Relaxed structures from a DFT study of these cases:
- Ga in place of one Si atom in the top plane of the Co/Si-terminated CoSi2(110) surface
- Ga in place of one Si atom 1.9 Å below the Co/Si-terminated CoSi2(110) surface
- Ga in place of one Si atom 3.8 Å below the Co/Si-terminated CoSi2(110) surface

They can include metastable forms, forms that only their symmetry keeps from distorting, and reference structures, such as a clean host or a free molecule. Many lattices were held, and may come from another functional. Learned potentials proposed many of the starting structures, and made any amorphous part.

A slab (24 Co, 1 Ga and 47 Si atoms), relaxed in rev-vdW-DF2 with the first 24 atoms held:
72
Lattice="9.2596 0 0 -3.0865 8.73 0 0 0 23" pbc="T T F"
Si 0.772 1.091 5.5
Co 3.086 1.091 5.5
Si 5.401 1.091 5.5
Co 0 3.274 5.5
Si 2.315 3.274 5.5
Si 6.945 3.274 5.5
Si -0.772 5.456 5.5
Si 3.858 5.456 5.5
Co 6.173 5.456 5.5
Si 0.772 7.639 5.5
Co 3.086 7.639 5.5
Si 5.402 7.639 5.5
Co 0 0 7.39
Si 2.315 0 7.39
Si 6.945 0 7.39
Si -0.772 2.183 7.39
Si 3.858 2.183 7.39
Co 6.173 2.183 7.39
Si 0.772 4.365 7.39
Co 3.087 4.365 7.39
Si 5.401 4.365 7.39
Si -2.315 6.548 7.39
Co 0 6.548 7.39
Si 2.315 6.548 7.39
Si 0.774 1.09 9.285
Co 3.089 1.09 9.285
Si 5.404 1.092 9.285
Co 0.001 3.274 9.296
Si 2.316 3.273 9.286
Si 6.944 3.274 9.285
Si -0.771 5.456 9.286
Si 3.857 5.455 9.285
Co 6.172 5.457 9.285
Si 0.772 7.636 9.285
Co 3.087 7.639 9.283
Si 5.403 7.641 9.285
Co 0.004 0.001 11.179
Si 6.951 0.007 11.165
Si 3.86 2.187 11.173
Co 6.175 2.186 11.179
Si 8.486 2.178 11.174
Si 0.772 4.364 11.192
Co 3.085 4.362 11.175
Si 5.396 4.362 11.168
Si -2.31 6.549 11.173
Co -0.001 6.543 11.175
Si 2.309 6.538 11.162
Si -0.771 8.723 11.168
Co 3.089 1.086 13.034
Co 6.17 5.455 13.034
Co 3.087 7.636 13.011
Si 0.77 1.07 13.102
Si 5.408 1.088 13.095
Co -0.015 3.249 13.052
Si 2.324 3.283 13.111
Si 6.928 3.263 13.102
Si -0.763 5.466 13.111
Si 3.849 5.451 13.096
Si 0.772 7.626 13.097
Si 5.399 7.643 13.095
Si 2.301 0.012 14.914
Si 8.431 2.099 14.867
Si 3.84 2.188 14.916
Si 5.42 4.354 14.914
Si -2.3 6.53 14.916
Si 2.337 6.576 14.941
Co 6.147 2.163 14.971
Co 3.14 4.385 14.986
Co 0.003 6.602 14.986
Si 3.83 8.688 14.955
Co 6.165 8.697 14.971
Ga 0.737 4.313 15.109

A slab (24 Co, 1 Ga and 47 Si atoms), relaxed in rev-vdW-DF2 with the first 24 atoms held:
72
Lattice="9.2596 0 0 -3.0865 8.73 0 0 0 23" pbc="T T F"
Si 0.772 1.091 5.5
Co 3.086 1.091 5.5
Si 5.401 1.091 5.5
Co 0 3.274 5.5
Si 2.315 3.274 5.5
Si 6.945 3.274 5.5
Si -0.772 5.456 5.5
Si 3.858 5.456 5.5
Co 6.173 5.456 5.5
Si 0.772 7.639 5.5
Co 3.086 7.639 5.5
Si 5.402 7.639 5.5
Co 0 0 7.39
Si 2.315 0 7.39
Si 6.945 0 7.39
Si -0.772 2.183 7.39
Si 3.858 2.183 7.39
Co 6.173 2.183 7.39
Si 0.772 4.365 7.39
Co 3.087 4.365 7.39
Si 5.401 4.365 7.39
Si -2.315 6.548 7.39
Co 0 6.548 7.39
Si 2.315 6.548 7.39
Si 0.774 1.094 9.281
Co 3.088 1.094 9.289
Si 5.404 1.094 9.29
Co 0.003 3.276 9.289
Si 2.317 3.276 9.286
Si 6.947 3.268 9.289
Co 6.173 5.448 9.284
Si -0.769 5.459 9.289
Si 3.856 5.452 9.289
Si 0.766 7.639 9.289
Co 3.079 7.636 9.284
Si 5.391 7.623 9.266
Co 6.151 8.698 11.12
Si 2.314 -0.001 11.178
Si 6.945 0.001 11.171
Si -0.771 2.181 11.177
Si 3.869 2.187 11.171
Co 6.178 2.182 11.185
Si 0.774 4.376 11.17
Co 3.086 4.364 11.18
Si 5.4 4.361 11.175
Si -2.313 6.547 11.171
Si 2.312 6.544 11.175
Co -0.001 6.552 11.185
Co 6.166 5.462 13.042
Co 3.095 7.634 13.042
Ga 0.769 1.087 13.108
Co 3.164 1.091 13.055
Si 5.443 1.098 13.113
Co -0.025 3.346 13.054
Si 2.326 3.288 13.105
Si 6.931 3.275 13.108
Si 3.852 5.446 13.104
Si -0.778 5.497 13.113
Si 0.778 7.625 13.108
Si 5.41 7.651 13.119
Si 3.882 2.211 14.911
Si 8.485 2.173 14.917
Si 0.791 4.395 14.911
Si 5.414 4.368 14.939
Si 2.315 6.56 14.939
Si -0.78 8.722 14.917
Co 6.19 2.183 14.993
Co 3.095 4.375 14.981
Si 6.932 6.53 14.951
Co -0.004 6.563 14.993
Si 3.846 8.711 14.951
Co 6.143 8.687 15.071

A slab (24 Co, 1 Ga and 47 Si atoms), relaxed in rev-vdW-DF2 with the first 24 atoms held:
72
Lattice="9.2596 0 0 -3.0865 8.73 0 0 0 23" pbc="T T F"
Si 0.772 1.091 5.5
Co 3.086 1.091 5.5
Si 5.401 1.091 5.5
Co 0 3.274 5.5
Si 2.315 3.274 5.5
Si 6.945 3.274 5.5
Si -0.772 5.456 5.5
Si 3.858 5.456 5.5
Co 6.173 5.456 5.5
Si 0.772 7.639 5.5
Co 3.086 7.639 5.5
Si 5.402 7.639 5.5
Co 0 0 7.39
Si 2.315 0 7.39
Si 6.945 0 7.39
Si -0.772 2.183 7.39
Si 3.858 2.183 7.39
Co 6.173 2.183 7.39
Si 0.772 4.365 7.39
Co 3.087 4.365 7.39
Si 5.401 4.365 7.39
Si -2.315 6.548 7.39
Co 0 6.548 7.39
Si 2.315 6.548 7.39
Si 0.771 1.095 9.286
Co 3.088 1.093 9.283
Si 5.404 1.095 9.291
Co 0.003 3.275 9.285
Si 2.318 3.277 9.29
Si 6.945 3.269 9.291
Co 6.156 5.431 9.261
Si -0.764 5.455 9.288
Si 3.854 5.455 9.291
Si 0.776 7.64 9.286
Co 3.087 7.642 9.285
Si 5.397 7.645 9.288
Si 6.941 0.009 11.175
Co 9.235 0.06 11.189
Si 3.862 2.187 11.173
Co 6.17 2.187 11.19
Si 8.479 2.198 11.174
Si 0.782 4.364 11.175
Co 3.092 4.363 11.19
Si 5.398 4.36 11.201
Ga -2.313 6.55 11.209
Co 0.065 6.545 11.189
Si 2.333 6.544 11.174
Si -0.774 8.726 11.172
Co 3.088 1.093 13.028
Co -0.004 3.275 13.044
Co 3.09 7.635 13.044
Si 0.77 1.09 13.115
Si 5.404 1.094 13.111
Si 6.941 3.243 13.122
Si 2.318 3.277 13.111
Si 3.831 5.441 13.121
Si -0.75 5.462 13.12
Si 0.771 7.637 13.115
Si 5.4 7.66 13.12
Co 6.146 5.417 13.167
Si -0.775 2.197 14.943
Si 5.338 4.274 14.924
Si 0.743 4.364 14.942
Si 2.331 6.548 14.943
Si -2.269 6.611 14.898
Si 3.868 8.703 14.941
Co 0.011 0.018 14.993
Si 2.339 0.033 14.958
Si 3.834 2.147 14.962
Co 6.169 2.148 14.996
Co 3.057 4.349 14.996
Co 0.015 6.563 14.993
